HSE predicts that a neutral niobium-site vacancy (5-fold site) in BaNb5O8 (barium niobium oxide) in P4/m, no. 83 (28-atom host supercell) has a density of states N(E) averaged over approximately EF ± 0.4 eV of 0.143 states/eV per atom.

r²SCAN gives a hafnium atom occupying an yttrium lattice site (next to 4 Al and 4 Zn) in intermetallic Y4ZnAl3 in P4/mmm, no. 123 (dopant: Hf, 12.5%) a density of states N(E) averaged over approximately EF ± 0.4 eV of 0.460 states/eV per atom.